* MgOHF (P3̄m1, #164): r²SCAN+rVV10, averaged at 300 K mean hole mass 5.09 mₑ
* ZnMg₂O₃ (C2/m, #12): r²SCAN, averaged at 300 K, over all directions mean hole mass 1.74 mₑ